Task: estimate the r2SCAN+rVV10 result for AsTeSe4 [C2/m].
Answer: charge-current spin polarization Pj (majority spin positive) 0.00 %, vF (rms) 4.93 10⁵ m/s, ωp,min over all directions 2.94 eV, electron mean free path–resistivity product λρ_0 22.5 10⁻¹⁶ Ω m², resistivity–mean free path product along the most favorable axis 20.0 10⁻¹⁶ Ω m² and worst-axis ρλ product 27.1 10⁻¹⁶ Ω m²

Task: estimate the r²SCAN result for Pd2InSn [Fm-3m].
Answer: charge-current spin polarization Pj (majority spin positive) 0.00 %, ωp,min over all directions 6.52 eV, maximum plasma frequency over all directions 6.52 eV, electron mean free path–resistivity product λρ_0 12.0 10⁻¹⁶ Ω m², resistivity–mean free path product along the most favorable axis 12.0 10⁻¹⁶ Ω m² and worst-axis ρλ product 12.0 10⁻¹⁶ Ω m²

Q: What does r²SCAN give for PtAl4 [C2/m]?
A: The charge-current spin polarization Pj (majority spin positive) is 0.00 %, the ωp,min over all directions is 1.93 eV, the maximum plasma frequency over all directions is 2.45 eV, the electron mean free path–resistivity product λρ_0 is 65.7 10⁻¹⁶ Ω m², the resistivity–mean free path product along the most favorable axis is 54.7 10⁻¹⁶ Ω m² and the worst-axis ρλ product is 88.6 10⁻¹⁶ Ω m².

Task: estimate the r2SCAN+rVV10 result for AgAuHg [Ama2].
Answer: charge-current spin polarization Pj (majority spin positive) 0.00 %, vF (rms) 12.62 10⁵ m/s, ωp,min over all directions 7.36 eV, electron mean free path–resistivity product λρ_0 9.9 10⁻¹⁶ Ω m², resistivity–mean free path product along the most favorable axis 8.2 10⁻¹⁶ Ω m² and worst-axis ρλ product 11.8 10⁻¹⁶ Ω m²

Task: estimate the r2SCAN+rVV10 result for tetragonal BaAu2Bi2 [I4/mmm, no. 139].
Answer: charge-current spin polarization Pj (majority spin positive) 0.00 %, vF (rms) 8.82 10⁵ m/s, ωp,min over all directions 2.00 eV, electron mean free path–resistivity product λρ_0 15.7 10⁻¹⁶ Ω m², resistivity–mean free path product along the most favorable axis 11.4 10⁻¹⁶ Ω m² and worst-axis ρλ product 66.2 10⁻¹⁶ Ω m²

Task: estimate the r²SCAN result for hexagonal ScWC2 [P63/mmc, no. 194].
Answer: charge-current spin polarization Pj (majority spin positive) 0.00 %, ωp,min over all directions 3.24 eV, maximum plasma frequency over all directions 4.63 eV, electron mean free path–resistivity product λρ_0 9.7 10⁻¹⁶ Ω m², resistivity–mean free path product along the most favorable axis 7.7 10⁻¹⁶ Ω m² and worst-axis ρλ product 20.2 10⁻¹⁶ Ω m²

Task: estimate the r²SCAN result for tetragonal KLaNi4P4 [P4/nmm, no. 129].
Answer: charge-current spin polarization Pj (majority spin positive) 0.00 %, ωp,min over all directions 0.48 eV, maximum plasma frequency over all directions 4.87 eV, electron mean free path–resistivity product λρ_0 14.0 10⁻¹⁶ Ω m², resistivity–mean free path product along the most favorable axis 9.4 10⁻¹⁶ Ω m² and worst-axis ρλ product 785.4 10⁻¹⁶ Ω m²